{"compound": "clean CoSi₂(111) surface with Si–Co–Si trilayer termination", "system": "surface Co atom (bonded to 7 Si, and to C of the adsorbate; 0.4 Å below the adsorbate-free surface's top heavy atom) beside reacted CF3 (split into CF2 (on Co and Si) and F (on Si)), adsorbed at a surface density of 0.91 × 10¹⁴ per cm²", "method": "r2SCAN+rVV10", "remark": "other products may be lower", "Co-Si bond length (min) [Å]": 2.26, "d_max(Co–Si) [Å]": 2.47, "substrate–adsorbate bond distance d(Co–C) [Å]": 1.98}